Simulation summary

At the transition-state theory on r²SCAN+rVV10 level, the reaction HfCp(NMe2)3 → C11H22HfN3* + H* (by C-H scission; HfCp(NMe2)3 = (cyclopentadienyl)tris(dimethylamido)hafnium) at a full inhibitor layer of iodoethane (bound by EtI → C2H5* + I*; 2.7 per nm²) on bare Cu(111) (1.48 nm² cell, gas at 10 Pa) (remark: not checked against measurements; an unconfirmed saddle; the inhibitors move aside, over an unknown barrier; with estimated vibrations) shows an activation energy for reaction out of the adsorbed state from the Arrhenius equation at 250 °C of 0.71 eV, a log10 of the first-order pre-exponential factor for reaction of the adsorbed species in s⁻¹ at 250 °C of 12.7, a log10 of the surface reaction rate constant relative to the adsorbed state, k in s⁻¹, T = 250 °C of 5.9 and a log10 γ (γ = reaction probability per collision) at 250 °C of -6.4.

According to transition-state theory on rev-vdW-DF2//r²SCAN+rVV10, the reaction MoCl5 → MoCl4* + Cl* on a-HfO2 with a surface OH coverage of 6.7 per nm² (1.19 nm² surface unit cell, gas-phase pressure of 10 Pa) (remark: this method missed its lab check on sticking probabilities; includes a rearrangement of the surface; one patch of a glass that a learned potential made; other bonds change too) has an activation energy for reaction out of the adsorbed state from the Arrhenius equation at 250 °C of 0.29 eV and a log10 of the surface reaction rate constant relative to the adsorbed state, k in s⁻¹, T = 250 °C of 9.2.

At the transition-state theory on optB88-vdW//r²SCAN+rVV10 level, the reaction HfCp(NMe2)3 → C11H22HfN3* + H* (by C-H scission; HfCp(NMe2)3 = (cyclopentadienyl)tris(dimethylamido)hafnium) at a full inhibitor layer of 2,2,6,6-tetramethyl-3,5-heptanedione (enol) (bound by Hthd → C11H19O2* + ½ H2; 1.9 per nm²), less one molecule per cell, on clean (0001) surface of ruthenium (1.57 nm² surface unit cell, gas-phase pressure of 10 Pa) (remark: not checked against measurements; the inhibitors move aside, over an unknown barrier; with estimated vibrations) shows an activation energy for reaction out of the adsorbed state from the Arrhenius equation at 250 °C of 0.77 eV, a log10 of the surface reaction rate constant relative to the adsorbed state, k in s⁻¹, T = 250 °C of 5.7, a decadic logarithm of the reverse reaction rate constant, k in s⁻¹, at 250 °C of 4.2 and a log10 γ (γ = reaction probability per collision) at 250 °C of 0.0.

At the transition-state theory on ωB97M-V//r²SCAN+rVV10 level, the reaction O-H* + SiHCl3 → O-SiHCl2* + HCl on methylated a-SiO2 representing SiOCH, with surface densities of 2.8 nm⁻² for Si-CH3 and 1.4 nm⁻² for OH (1.45 nm² surface unit cell, gas-phase pressure of 10 Pa) (remark: r2SCAN+rVV10 missed its lab check on sticking probabilities; a higher saddle may lie on the way; one patch of a glass that a learned potential made; the slab may have a lower form) shows an activation energy for reaction out of the adsorbed state from the Arrhenius equation at 250 °C of 0.93 eV, a log10 of the surface reaction rate constant relative to the adsorbed state, k in s⁻¹, T = 250 °C of 2.3, a decadic logarithm of the reverse reaction rate constant, k in s⁻¹, at 250 °C of -0.6 and a log10 γ (γ = reaction probability per collision) at 250 °C of -9.5.

At the transition-state theory on HSE06-D3(BJ)//r²SCAN+rVV10 level, the reaction O-H* + Ru(acac)2(CO)2 → O-Ru(acac)(CO)2* + Hacac (Ru(acac)2(CO)2 = bis(acetylacetonato)dicarbonylruthenium) on OH/NH-covered β-Si3N4(0001), with 6.0 OH nm⁻² and 6.0 NH nm⁻² (1.50 nm² surface unit cell, gas-phase pressure of 10 Pa) (remark: r2SCAN+rVV10 missed its lab check on sticking probabilities; the saddle may be that of another motion; the slab has a lower form) shows an activation energy for reaction out of the adsorbed state from the Arrhenius equation at 250 °C of 1.04 eV, a log10 of the surface reaction rate constant relative to the adsorbed state, k in s⁻¹, T = 250 °C of 3.1, a decadic logarithm of the reverse reaction rate constant, k in s⁻¹, at 250 °C of 11.2 and a log10 γ (γ = reaction probability per collision) at 250 °C of -8.4.

According to transition-state theory on r²SCAN+rVV10, the reaction Mo(MeCp)(CO)2(NO) → O* + C8H7MoNO2* (Mo(MeCp)(CO)2(NO) = dicarbonyl(methylcyclopentadienyl)(nitrosyl)molybdenum) at a full inhibitor layer of butanethiol (bound by BuSH → C4H9S* + ½ H2; 5.6 per nm²), less one molecule per cell, on TiN(100) (clean surface) (1.78 nm² surface unit cell, gas-phase pressure of 10 Pa) (remark: not checked against measurements; an unconfirmed saddle; the reference layer relaxed to a lower form; with estimated vibrations) has an activation energy for reaction out of the adsorbed state from the Arrhenius equation at 250 °C of 1.78 eV, a log10 of the first-order pre-exponential factor for reaction of the adsorbed species in s⁻¹ at 250 °C of 10.5, a log10 of the surface reaction rate constant relative to the adsorbed state, k in s⁻¹, T = 250 °C of -6.7, a decadic logarithm of the reverse reaction rate constant, k in s⁻¹, at 250 °C of -0.2 and a base-10 logarithm of the per-site forward rate in s⁻¹ at 250 °C, assuming no reverse reaction of -15.9.

According to transition-state theory on rev-vdW-DF2//r²SCAN+rVV10, the reaction C4H12NOSi* + H2O → C4H13NOSi + OH* at a full inhibitor layer of bis(dimethylamino)dimethylsilane (bound by SiMe2(NMe2)2 + H* → SiC4H12N* + C2H7N; 1.4 per nm²) on model native oxide of Cu: Cu2O(100), bridging OH coverage 5.6 per nm² (1.43 nm² surface unit cell, gas-phase pressure of 10 Pa) (remark: r2SCAN+rVV10 missed its lab check on layers' densities and losses; the saddle may be that of another motion) has an activation energy for reaction out of the adsorbed state from the Arrhenius equation at 250 °C of 1.38 eV, a log10 of the surface reaction rate constant relative to the adsorbed state, k in s⁻¹, T = 250 °C of 0.0, a decadic logarithm of the reverse reaction rate constant, k in s⁻¹, at 250 °C of 12.3 and a log10 γ (γ = reaction probability per collision) at 250 °C of -11.8.

According to transition-state theory on HSE06-D3(BJ)//r²SCAN+rVV10, the reaction [C2H3O2]* + Ru(EtCp)2 → EtCp* + [C2H3O2]Ru(EtCp)* (Ru(EtCp)2 = bis(ethylcyclopentadienyl)ruthenium) at a full inhibitor layer of acetic acid (bound by AcOH + OH* → C2H3O2* + H2O; 5.4 per nm²) on a-Al2O3 with a surface OH coverage of 7.2 per nm² (1.11 nm² surface unit cell, gas-phase pressure of 10 Pa) (remark: not checked against measurements; crowded by its periodic images; from a constrained structure, not a true saddle; one patch of a glass that a learned potential made; the reference layer relaxed to a lower form; the slab has a lower form; with estimated vibrations) has an activation energy for reaction out of the adsorbed state from the Arrhenius equation at 250 °C of 5.50 eV and a log10 of the surface reaction rate constant relative to the adsorbed state, k in s⁻¹, T = 250 °C of -41.1.